First-principles data

r²SCAN-L gives neutral V_Ni (3-fold site) in Fe₃Ni₂₀B₆ [Fm3̄m, cubic] (29-site supercell) a D(E) averaged from about 0.4 eV below to about 0.4 eV above E_F of 0.783 states/eV per atom, a spin polarisation in the vicinity of the Fermi level of -29.86 %, a cell spin magnetic moment of 12.65 Bohr magnetons and a maximum spin magnetic moment on a single atom of 3.233 Bohr magnetons.